Relaxed structures from a DFT study of the ligand transfer F* + SiCl(CH3)3 → Cl* + SiF(CH3)3, which hands Cl to a top Ga atom (originally bonded to 5 F) on GaF3(01-12) at its fivefold site

They can include metastable forms and reference structures, such as a clean host or a free molecule. Learned potentials proposed many of the starting structures, and made any amorphous part.

A slab (C3ClF144Ga48H9Si), relaxed in r2SCAN+rVV10 with the first 56 atoms held:
206
Lattice="14.2072 0 0 0.9766 14.1736 0 0 0 27.5" pbc="T T F"
F 6.819 0.623 6
F 13.922 0.623 6
F 3.511 4.167 6.001
F 10.614 4.166 6
F 7.306 7.71 6
F 14.411 7.71 6
F 3.999 11.253 6
F 11.103 11.253 6
F 2.131 0.551 7.268
F 9.235 0.551 7.268
F 4.355 1.89 7.332
F 11.459 1.89 7.331
F 5.927 4.095 7.269
F 13.031 4.095 7.268
F 1.047 5.433 7.332
F 8.151 5.433 7.331
F 2.62 7.638 7.269
F 9.723 7.638 7.268
F 4.843 8.977 7.332
F 11.947 8.977 7.331
F 6.415 11.182 7.269
F 13.519 11.181 7.269
F 1.536 12.52 7.332
F 8.639 12.52 7.331
Ga 0.254 0.226 7.605
Ga 7.357 0.226 7.605
Ga 4.05 3.77 7.606
Ga 11.153 3.77 7.605
Ga 0.742 7.313 7.606
Ga 7.846 7.313 7.605
Ga 4.538 10.857 7.605
Ga 11.642 10.857 7.605
Ga 3.792 0.278 8.02
Ga 10.896 0.278 8.02
Ga 0.484 3.821 8.02
Ga 7.588 3.821 8.02
Ga 4.28 7.365 8.02
Ga 11.384 7.365 8.02
Ga 0.973 10.908 8.02
Ga 8.076 10.908 8.02
F 7.137 2.047 8.249
F 14.241 2.047 8.249
F 2.252 3.317 8.225
F 9.355 3.317 8.225
F 3.829 5.591 8.25
F 10.933 5.591 8.249
F 6.048 6.86 8.226
F 13.151 6.86 8.225
F 7.626 9.134 8.249
F 14.729 9.134 8.25
F 2.74 10.403 8.225
F 9.844 10.403 8.225
F 4.318 12.678 8.249
F 11.421 12.678 8.249
F 6.536 13.947 8.225
F 13.639 13.947 8.225
F 4.573 3.445 9.466
F 11.674 3.443 9.461
F 1.232 7.021 9.509
F 8.375 6.988 9.459
F 5.065 10.535 9.463
F 12.162 10.534 9.466
F 1.754 14.07 9.46
F 8.855 14.078 9.466
F 3.419 0.88 9.71
F 10.518 0.878 9.709
F 7.214 4.423 9.71
F 14.319 4.416 9.71
F 3.912 7.968 9.708
F 11.029 7.976 9.709
F 7.704 11.512 9.71
F 14.801 11.497 9.712
F 6.263 7.975 10.844
F 2.95 11.515 10.846
F 5.77 0.887 10.861
F 12.869 0.884 10.851
F 1.016 2.234 10.859
F 8.117 2.243 10.876
F 2.465 4.42 10.861
F 9.564 4.426 10.854
F 4.828 5.779 10.867
F 11.914 5.785 10.866
F 13.377 7.985 10.937
F 1.498 9.317 10.935
F 8.609 9.334 10.868
F 10.052 11.519 10.858
F 5.299 12.875 10.87
F 12.398 12.874 10.872
Ga 0.468 0.464 11.208
Ga 7.573 0.468 11.218
Ga 4.268 4.012 11.218
Ga 11.371 4.01 11.211
Ga 8.063 7.556 11.207
Ga 4.751 11.097 11.213
Ga 11.855 11.096 11.217
Ga 0.968 7.542 11.32
Ga 4.026 0.473 11.479
Ga 11.129 0.473 11.477
Ga 0.72 4.003 11.476
Ga 7.822 4.018 11.478
Ga 4.523 7.556 11.472
Ga 11.621 7.56 11.475
Ga 1.206 11.1 11.476
Ga 8.31 11.104 11.479
F 2.217 0.052 11.826
F 9.32 0.054 11.83
F 3.738 2.301 11.841
F 10.834 2.3 11.836
F 6.016 3.595 11.831
F 13.114 3.58 11.818
F 7.533 5.847 11.838
F 2.737 7.099 11.824
F 9.81 7.136 11.809
F 4.226 9.386 11.831
F 11.317 9.391 11.844
F 6.502 10.688 11.827
F 13.599 10.693 11.839
F 0.908 12.933 11.826
F 8.018 12.933 11.842
F 0.416 5.813 11.855
F 0.093 1.1 12.973
F 7.209 1.104 12.991
F 3.901 4.647 12.992
F 10.992 4.642 12.978
F 7.695 8.197 12.972
F 4.392 11.748 12.978
F 11.476 11.742 12.983
F 0.692 8.084 13.129
F 4.573 0.14 13.235
F 11.661 0.127 13.235
F 1.262 3.627 13.225
F 8.357 3.677 13.236
F 5.083 7.206 13.218
F 12.145 7.202 13.225
F 1.769 10.795 13.217
F 8.845 10.765 13.238
F 2.484 1.03 14.441
F 13.367 4.556 14.418
F 10.067 8.129 14.383
F 5.369 9.538 14.399
F 13.86 11.699 14.443
F 2.059 13.074 14.44
F 9.582 1.02 14.471
F 11.96 2.43 14.471
F 4.848 2.451 14.498
F 6.273 4.568 14.467
F 1.524 5.922 14.464
F 8.679 5.98 14.476
F 3.012 8.112 14.462
F 12.436 9.539 14.498
F 6.77 11.661 14.479
F 9.136 13.07 14.489
Ga 0.68 0.687 14.655
Ga 7.777 0.695 14.68
Ga 11.572 4.229 14.662
Ga 4.465 4.255 14.686
Ga 8.277 7.779 14.654
Ga 4.963 11.32 14.664
Ga 12.065 11.34 14.664
Ga 1.226 7.728 14.931
Ga 4.275 0.678 15.092
Ga 11.39 0.673 15.095
Ga 0.961 4.2 15.07
Ga 8.079 4.222 15.092
Ga 4.795 7.787 15.064
Ga 11.842 7.76 15.053
Ga 1.466 11.325 15.06
Ga 8.568 11.3 15.102
F 6.645 7.303 15.334
F 6.132 0.249 15.378
F 13.244 0.225 15.355
F 0.517 2.345 15.421
F 7.62 2.37 15.437
F 2.826 3.801 15.398
F 9.931 3.768 15.365
F 4.325 5.935 15.445
F 11.398 5.897 15.426
F 13.65 7.328 15.38
F 8.124 9.444 15.437
F 0.934 9.537 15.352
F 3.324 10.862 15.362
F 10.426 10.879 15.374
F 4.798 12.997 15.422
F 11.898 13.003 15.446
F 3.911 1.219 16.708
F 11.058 1.235 16.71
F 0.514 4.641 16.701
F 7.742 4.781 16.706
F 11.401 8.275 16.669
F 4.621 8.425 16.68
F 8.235 11.844 16.722
F 1.166 11.923 16.676
Cl 1.875 7.349 17.17
H 13.275 9.429 17.399
H 12.761 6.439 17.837
H 14.677 10.243 18.141
C 13.904 9.489 18.287
C 13.365 6.457 18.743
Si 14.589 7.833 18.717
H 13.851 5.49 18.86
H 13.259 9.81 19.112
H 12.689 6.62 19.588
H 2.282 8.616 20.084
C 1.508 7.854 20.186
H 1.989 6.887 20.337
H 0.923 8.082 21.082

A slab (C3ClF144Ga48H9Si), relaxed in r2SCAN+rVV10 with the first 56 atoms held:
206
Lattice="14.2072 0 0 0.9766 14.1736 0 0 0 27.5" pbc="T T F"
F 6.819 0.623 6
F 13.922 0.623 6
F 3.511 4.167 6.001
F 10.614 4.166 6
F 7.306 7.71 6
F 14.411 7.71 6
F 3.999 11.253 6
F 11.103 11.253 6
F 2.131 0.551 7.268
F 9.235 0.551 7.268
F 4.355 1.89 7.332
F 11.459 1.89 7.331
F 5.927 4.095 7.269
F 13.031 4.095 7.268
F 1.047 5.433 7.332
F 8.151 5.433 7.331
F 2.62 7.638 7.269
F 9.723 7.638 7.268
F 4.843 8.977 7.332
F 11.947 8.977 7.331
F 6.415 11.182 7.269
F 13.519 11.181 7.269
F 1.536 12.52 7.332
F 8.639 12.52 7.331
Ga 0.254 0.226 7.605
Ga 7.357 0.226 7.605
Ga 4.05 3.77 7.606
Ga 11.153 3.77 7.605
Ga 0.742 7.313 7.606
Ga 7.846 7.313 7.605
Ga 4.538 10.857 7.605
Ga 11.642 10.857 7.605
Ga 3.792 0.278 8.02
Ga 10.896 0.278 8.02
Ga 0.484 3.821 8.02
Ga 7.588 3.821 8.02
Ga 4.28 7.365 8.02
Ga 11.384 7.365 8.02
Ga 0.973 10.908 8.02
Ga 8.076 10.908 8.02
F 7.137 2.047 8.249
F 14.241 2.047 8.249
F 2.252 3.317 8.225
F 9.355 3.317 8.225
F 3.829 5.591 8.25
F 10.933 5.591 8.249
F 6.048 6.86 8.226
F 13.151 6.86 8.225
F 7.626 9.134 8.249
F 14.729 9.134 8.25
F 2.74 10.403 8.225
F 9.844 10.403 8.225
F 4.318 12.678 8.249
F 11.421 12.678 8.249
F 6.536 13.947 8.225
F 13.639 13.947 8.225
F 4.573 3.444 9.465
F 11.673 3.444 9.462
F 1.232 7.021 9.509
F 8.375 6.989 9.46
F 5.065 10.534 9.462
F 12.163 10.533 9.466
F 1.755 14.069 9.46
F 8.855 14.078 9.466
F 3.419 0.88 9.71
F 10.518 0.877 9.71
F 7.215 4.422 9.71
F 14.32 4.417 9.71
F 3.913 7.968 9.708
F 11.032 7.971 9.713
F 7.703 11.513 9.709
F 14.798 11.501 9.71
F 6.265 7.977 10.845
F 2.948 11.515 10.843
F 5.77 0.887 10.861
F 12.869 0.881 10.85
F 1.017 2.234 10.86
F 8.117 2.243 10.876
F 2.465 4.421 10.861
F 9.565 4.426 10.857
F 4.829 5.779 10.866
F 11.916 5.785 10.872
F 13.378 7.984 10.943
F 1.499 9.318 10.929
F 8.609 9.334 10.867
F 10.051 11.52 10.856
F 5.298 12.876 10.87
F 12.398 12.872 10.873
Ga 0.468 0.464 11.207
Ga 7.573 0.468 11.218
Ga 4.268 4.013 11.217
Ga 11.371 4.009 11.214
Ga 8.065 7.556 11.208
Ga 4.75 11.097 11.211
Ga 11.854 11.095 11.216
Ga 0.97 7.543 11.319
Ga 4.026 0.474 11.479
Ga 11.128 0.472 11.477
Ga 0.721 4.004 11.477
Ga 7.822 4.018 11.478
Ga 4.525 7.556 11.472
Ga 11.622 7.559 11.483
Ga 1.204 11.1 11.47
Ga 8.309 11.105 11.477
F 2.216 0.053 11.826
F 9.319 0.054 11.83
F 3.738 2.301 11.842
F 10.835 2.298 11.838
F 6.015 3.595 11.831
F 13.115 3.577 11.816
F 7.533 5.847 11.838
F 2.739 7.099 11.823
F 9.81 7.137 11.814
F 4.226 9.387 11.831
F 11.316 9.391 11.843
F 6.501 10.689 11.825
F 13.599 10.691 11.836
F 0.911 12.931 11.827
F 8.018 12.933 11.842
F 0.418 5.814 11.857
F 0.09 1.1 12.972
F 7.206 1.104 12.991
F 3.9 4.649 12.991
F 10.993 4.636 12.981
F 7.7 8.197 12.974
F 4.385 11.749 12.975
F 11.474 11.74 12.982
F 0.703 8.094 13.127
F 4.57 0.139 13.236
F 11.662 0.128 13.236
F 1.264 3.628 13.226
F 8.354 3.675 13.236
F 5.088 7.208 13.217
F 12.137 7.205 13.234
F 1.768 10.79 13.214
F 8.847 10.766 13.235
F 2.481 1.026 14.439
F 13.368 4.555 14.405
F 3.022 8.125 14.448
F 10.07 8.124 14.415
F 5.369 9.543 14.405
F 13.857 11.689 14.434
F 2.056 13.076 14.44
F 9.581 1.019 14.466
F 11.961 2.428 14.491
F 4.844 2.452 14.498
F 6.27 4.566 14.468
F 1.538 5.923 14.465
F 8.673 5.978 14.472
F 12.437 9.536 14.502
F 6.768 11.671 14.454
F 9.135 13.072 14.491
Ga 0.676 0.691 14.654
Ga 7.777 0.697 14.68
Ga 11.574 4.23 14.669
Ga 4.462 4.256 14.685
Ga 8.279 7.779 14.658
Ga 4.966 11.326 14.656
Ga 12.058 11.33 14.663
Ga 1.239 7.731 14.926
Ga 1.46 11.33 15.043
Ga 4.274 0.681 15.092
Ga 11.386 0.668 15.096
Ga 0.957 4.203 15.071
Ga 8.078 4.222 15.092
Ga 4.795 7.788 15.064
Ga 11.856 7.754 15.079
Ga 8.561 11.302 15.096
F 6.643 7.308 15.339
F 13.243 0.223 15.357
F 6.13 0.253 15.379
F 0.516 2.345 15.42
F 7.62 2.371 15.439
F 2.825 3.804 15.399
F 9.929 3.768 15.364
F 4.328 5.939 15.443
F 11.401 5.894 15.434
F 13.666 7.325 15.36
F 8.111 9.449 15.429
F 0.963 9.534 15.378
F 3.324 10.875 15.361
F 10.415 10.879 15.373
F 4.801 12.997 15.426
F 11.901 12.992 15.443
F 3.902 1.218 16.707
F 11.039 1.203 16.716
F 0.504 4.638 16.699
F 7.735 4.782 16.705
F 11.428 8.28 16.691
F 4.62 8.434 16.68
F 8.205 11.847 16.712
F 1.146 11.905 16.669
Cl 1.856 7.236 17.154
H 14.005 10.114 17.576
H 2.796 10.509 17.879
H 13.2 8.641 18.168
C 13.952 9.397 18.394
Si 1.404 8.68 18.754
C 2.796 9.885 18.772
H 3.759 9.381 18.851
H 13.623 9.945 19.283
H 2.668 10.545 19.635
H 0.644 6.74 20.075
C 1.41 7.508 20.187
H 2.378 7.019 20.3
H 1.204 8.064 21.106

A slab (C3ClF144Ga48H9Si), relaxed in r2SCAN+rVV10 with the first 56 atoms held:
206
Lattice="14.2072 0 0 0.9766 14.1736 0 0 0 27.5" pbc="T T F"
F 6.819 0.623 6
F 13.922 0.623 6
F 3.511 4.167 6.001
F 10.614 4.166 6
F 7.306 7.71 6
F 14.411 7.71 6
F 3.999 11.253 6
F 11.103 11.253 6
F 2.131 0.551 7.268
F 9.235 0.551 7.268
F 4.355 1.89 7.332
F 11.459 1.89 7.331
F 5.927 4.095 7.269
F 13.031 4.095 7.268
F 1.047 5.433 7.332
F 8.151 5.433 7.331
F 2.62 7.638 7.269
F 9.723 7.638 7.268
F 4.843 8.977 7.332
F 11.947 8.977 7.331
F 6.415 11.182 7.269
F 13.519 11.181 7.269
F 1.536 12.52 7.332
F 8.639 12.52 7.331
Ga 0.254 0.226 7.605
Ga 7.357 0.226 7.605
Ga 4.05 3.77 7.606
Ga 11.153 3.77 7.605
Ga 0.742 7.313 7.606
Ga 7.846 7.313 7.605
Ga 4.538 10.857 7.605
Ga 11.642 10.857 7.605
Ga 3.792 0.278 8.02
Ga 10.896 0.278 8.02
Ga 0.484 3.821 8.02
Ga 7.588 3.821 8.02
Ga 4.28 7.365 8.02
Ga 11.384 7.365 8.02
Ga 0.973 10.908 8.02
Ga 8.076 10.908 8.02
F 7.137 2.047 8.249
F 14.241 2.047 8.249
F 2.252 3.317 8.225
F 9.355 3.317 8.225
F 3.829 5.591 8.25
F 10.933 5.591 8.249
F 6.048 6.86 8.226
F 13.151 6.86 8.225
F 7.626 9.134 8.249
F 14.729 9.134 8.25
F 2.74 10.403 8.225
F 9.844 10.403 8.225
F 4.318 12.678 8.249
F 11.421 12.678 8.249
F 6.536 13.947 8.225
F 13.639 13.947 8.225
F 4.573 3.444 9.465
F 11.673 3.444 9.462
F 1.232 7.021 9.509
F 8.375 6.989 9.46
F 5.065 10.534 9.461
F 12.163 10.534 9.466
F 1.754 14.069 9.46
F 8.855 14.078 9.466
F 3.419 0.88 9.71
F 10.518 0.877 9.71
F 7.214 4.422 9.71
F 14.32 4.418 9.71
F 3.913 7.968 9.708
F 11.033 7.972 9.712
F 7.703 11.513 9.709
F 14.799 11.5 9.71
F 6.265 7.976 10.844
F 2.949 11.514 10.843
F 5.77 0.887 10.861
F 12.869 0.881 10.85
F 1.017 2.234 10.859
F 8.117 2.243 10.876
F 2.465 4.42 10.86
F 9.565 4.426 10.856
F 4.829 5.779 10.866
F 11.916 5.785 10.872
F 13.378 7.984 10.943
F 1.499 9.317 10.929
F 8.609 9.334 10.867
F 10.051 11.521 10.856
F 5.298 12.875 10.87
F 12.398 12.873 10.873
Ga 0.468 0.463 11.206
Ga 7.573 0.468 11.218
Ga 4.268 4.012 11.218
Ga 11.371 4.01 11.214
Ga 8.065 7.556 11.208
Ga 4.751 11.097 11.21
Ga 11.854 11.096 11.216
Ga 0.97 7.542 11.319
Ga 4.026 0.473 11.479
Ga 11.129 0.472 11.477
Ga 0.721 4.003 11.477
Ga 7.822 4.019 11.478
Ga 4.526 7.556 11.472
Ga 11.622 7.56 11.483
Ga 1.204 11.099 11.47
Ga 8.31 11.105 11.477
F 2.217 0.052 11.826
F 9.319 0.054 11.831
F 3.738 2.301 11.842
F 10.835 2.299 11.838
F 6.016 3.595 11.831
F 13.115 3.576 11.814
F 7.533 5.847 11.837
F 2.74 7.099 11.823
F 9.81 7.138 11.814
F 4.227 9.387 11.831
F 11.316 9.392 11.843
F 6.501 10.688 11.825
F 13.599 10.692 11.836
F 0.912 12.93 11.828
F 8.018 12.933 11.842
F 0.419 5.814 11.857
F 0.091 1.099 12.971
F 7.207 1.104 12.991
F 3.9 4.648 12.992
F 10.991 4.637 12.981
F 7.7 8.198 12.973
F 4.385 11.749 12.974
F 11.476 11.742 12.983
F 0.704 8.094 13.128
F 4.571 0.138 13.236
F 11.66 0.129 13.236
F 1.266 3.626 13.224
F 8.354 3.675 13.236
F 5.088 7.208 13.217
F 12.138 7.207 13.234
F 1.768 10.788 13.214
F 8.848 10.766 13.235
F 2.482 1.025 14.44
F 13.367 4.557 14.395
F 3.022 8.124 14.448
F 10.071 8.124 14.415
F 5.37 9.542 14.404
F 13.858 11.689 14.435
F 2.058 13.074 14.443
F 9.582 1.019 14.475
F 11.962 2.43 14.487
F 4.842 2.45 14.499
F 6.269 4.565 14.469
F 1.538 5.921 14.463
F 8.673 5.978 14.47
F 12.438 9.538 14.5
F 6.769 11.67 14.453
F 9.135 13.072 14.49
Ga 0.678 0.689 14.652
Ga 7.777 0.697 14.68
Ga 11.575 4.232 14.668
Ga 4.46 4.255 14.687
Ga 8.28 7.779 14.657
Ga 4.967 11.325 14.655
Ga 12.058 11.332 14.664
Ga 1.24 7.729 14.927
Ga 1.46 11.327 15.044
Ga 4.275 0.679 15.093
Ga 11.389 0.67 15.098
Ga 0.953 4.202 15.068
Ga 8.078 4.223 15.092
Ga 4.795 7.787 15.064
Ga 11.858 7.756 15.078
Ga 8.561 11.302 15.095
F 6.644 7.308 15.338
F 13.245 0.22 15.355
F 6.13 0.252 15.378
F 0.516 2.343 15.418
F 7.619 2.372 15.438
F 2.823 3.806 15.403
F 9.93 3.771 15.364
F 4.328 5.938 15.443
F 11.403 5.897 15.433
F 13.666 7.325 15.359
F 8.112 9.449 15.428
F 0.963 9.531 15.382
F 3.324 10.872 15.36
F 10.415 10.881 15.374
F 4.802 12.995 15.426
F 11.903 12.994 15.447
F 3.904 1.213 16.709
F 11.052 1.211 16.718
F 0.486 4.636 16.692
F 7.736 4.785 16.704
F 11.432 8.289 16.689
F 4.621 8.433 16.68
F 8.204 11.848 16.711
F 1.147 11.902 16.67
Cl 1.858 7.225 17.153
H 14.014 10.124 17.624
H 2.816 10.483 17.844
H 13.223 8.623 18.163
C 13.966 9.379 18.418
Si 1.426 8.671 18.757
C 2.811 9.884 18.753
H 3.777 9.391 18.856
H 13.628 9.89 19.324
H 2.669 10.568 19.596
H 0.699 6.732 20.105
C 1.465 7.503 20.193
H 2.437 7.018 20.284
H 1.281 8.063 21.114

A slab (C3ClF144Ga48H9Si), relaxed in r2SCAN+rVV10 with the first 56 atoms held:
206
Lattice="14.2072 0 0 0.9766 14.1736 0 0 0 27.5" pbc="T T F"
F 6.819 0.623 6
F 13.922 0.623 6
F 3.511 4.167 6.001
F 10.614 4.166 6
F 7.306 7.71 6
F 14.411 7.71 6
F 3.999 11.253 6
F 11.103 11.253 6
F 2.131 0.551 7.268
F 9.235 0.551 7.268
F 4.355 1.89 7.332
F 11.459 1.89 7.331
F 5.927 4.095 7.269
F 13.031 4.095 7.268
F 1.047 5.433 7.332
F 8.151 5.433 7.331
F 2.62 7.638 7.269
F 9.723 7.638 7.268
F 4.843 8.977 7.332
F 11.947 8.977 7.331
F 6.415 11.182 7.269
F 13.519 11.181 7.269
F 1.536 12.52 7.332
F 8.639 12.52 7.331
Ga 0.254 0.226 7.605
Ga 7.357 0.226 7.605
Ga 4.05 3.77 7.606
Ga 11.153 3.77 7.605
Ga 0.742 7.313 7.606
Ga 7.846 7.313 7.605
Ga 4.538 10.857 7.605
Ga 11.642 10.857 7.605
Ga 3.792 0.278 8.02
Ga 10.896 0.278 8.02
Ga 0.484 3.821 8.02
Ga 7.588 3.821 8.02
Ga 4.28 7.365 8.02
Ga 11.384 7.365 8.02
Ga 0.973 10.908 8.02
Ga 8.076 10.908 8.02
F 7.137 2.047 8.249
F 14.241 2.047 8.249
F 2.252 3.317 8.225
F 9.355 3.317 8.225
F 3.829 5.591 8.25
F 10.933 5.591 8.249
F 6.048 6.86 8.226
F 13.151 6.86 8.225
F 7.626 9.134 8.249
F 14.729 9.134 8.25
F 2.74 10.403 8.225
F 9.844 10.403 8.225
F 4.318 12.678 8.249
F 11.421 12.678 8.249
F 6.536 13.947 8.225
F 13.639 13.947 8.225
F 4.571 3.447 9.467
F 11.675 3.442 9.463
F 1.268 6.985 9.462
F 8.365 6.989 9.465
F 5.065 10.533 9.463
F 12.142 10.555 9.493
F 1.757 14.077 9.464
F 8.855 14.079 9.467
F 3.419 0.881 9.71
F 10.52 0.871 9.712
F 7.213 4.421 9.711
F 14.324 4.414 9.716
F 3.908 7.966 9.711
F 11.006 7.961 9.708
F 7.715 11.513 9.712
F 14.815 11.513 9.708
F 5.768 0.89 10.858
F 12.873 0.883 10.85
F 1.016 2.242 10.883
F 8.116 2.245 10.875
F 2.462 4.428 10.867
F 9.563 4.429 10.859
F 4.81 5.787 10.873
F 11.912 5.778 10.861
F 6.258 7.973 10.86
F 13.363 7.964 10.853
F 1.519 9.322 10.861
F 8.605 9.33 10.873
F 2.958 11.518 10.851
F 10.064 11.526 10.913
F 5.301 12.876 10.871
F 12.403 12.866 10.912
Ga 0.468 0.464 11.214
Ga 7.572 0.468 11.218
Ga 4.266 4.011 11.217
Ga 11.369 4.007 11.213
Ga 0.96 7.553 11.21
Ga 8.063 7.555 11.216
Ga 4.758 11.098 11.213
Ga 11.867 11.089 11.283
Ga 4.027 0.474 11.478
Ga 11.129 0.47 11.478
Ga 0.72 4.014 11.494
Ga 7.822 4.018 11.479
Ga 11.618 7.55 11.471
Ga 4.515 7.56 11.478
Ga 1.216 11.096 11.472
Ga 8.314 11.106 11.481
F 2.218 0.053 11.827
F 9.317 0.059 11.835
F 3.735 2.302 11.843
F 10.834 2.302 11.832
F 6.013 3.598 11.83
F 13.115 3.595 11.831
F 0.428 5.846 11.839
F 7.526 5.845 11.839
F 2.708 7.137 11.829
F 9.806 7.13 11.823
F 4.225 9.389 11.84
F 11.316 9.365 11.84
F 13.631 10.647 11.813
F 6.503 10.684 11.823
F 0.923 12.925 11.837
F 8.009 12.936 11.84
F 0.098 1.102 12.982
F 7.195 1.113 12.985
F 10.996 4.64 12.984
F 3.901 4.651 12.986
F 0.593 8.193 12.98
F 7.69 8.189 12.987
F 4.396 11.738 12.984
F 11.569 11.667 13.072
F 4.565 0.132 13.236
F 11.684 0.165 13.227
F 8.357 3.678 13.238
F 5.053 7.217 13.237
F 12.152 7.169 13.218
F 1.783 10.745 13.218
F 8.827 10.754 13.235
F 1.25 3.688 13.255
F 9.574 1.058 14.444
F 13.382 4.573 14.446
F 12.441 9.47 14.394
F 13.916 11.669 14.397
F 2.478 1.023 14.452
F 4.858 2.439 14.482
F 11.969 2.448 14.491
F 6.273 4.57 14.461
F 1.546 5.982 14.481
F 8.646 5.984 14.481
F 2.967 8.109 14.451
F 10.064 8.102 14.455
F 5.349 9.522 14.48
F 6.762 11.654 14.469
F 2.053 13.07 14.465
F 9.129 13.081 14.474
Ga 0.674 0.688 14.666
Ga 7.777 0.703 14.668
Ga 4.472 4.237 14.672
Ga 11.576 4.243 14.671
Ga 1.165 7.787 14.667
Ga 8.261 7.783 14.676
Ga 4.961 11.322 14.672
Ga 12.133 11.273 14.83
Ga 4.277 0.674 15.093
Ga 11.376 0.681 15.077
Ga 0.961 4.23 15.14
Ga 8.076 4.22 15.096
Ga 4.766 7.76 15.093
Ga 11.875 7.765 15.058
Ga 1.461 11.308 15.065
Ga 8.571 11.307 15.085
F 10.386 10.848 15.34
F 13.241 0.236 15.376
F 6.133 0.25 15.374
F 0.514 2.36 15.424
F 7.615 2.373 15.441
F 2.827 3.777 15.361
F 9.932 3.79 15.372
F 4.307 5.909 15.436
F 11.422 5.913 15.431
F 6.618 7.324 15.375
F 13.73 7.336 15.362
F 8.099 9.45 15.445
F 1.008 9.459 15.436
F 3.319 10.864 15.359
F 4.801 12.996 15.435
F 11.86 13.046 15.371
F 12.711 10.886 16.632
F 3.918 1.23 16.704
F 11.033 1.232 16.7
F 7.728 4.779 16.708
F 4.405 8.316 16.704
F 11.532 8.272 16.697
F 1.185 11.863 16.702
F 8.228 11.87 16.704
Cl 0.555 4.855 17.148
H 10.126 11.367 18.184
H 12.402 13.485 18.205
Si 12.568 11.024 18.338
H 10.532 9.655 18.389
H 14.083 12.954 18.386
H 13.464 8.757 18.516
H 14.766 9.97 18.554
C 10.796 10.669 18.69
C 13.057 12.763 18.699
C 13.758 9.735 18.901
H 10.615 10.766 19.765
H 12.987 12.944 19.775
H 13.781 9.677 19.992
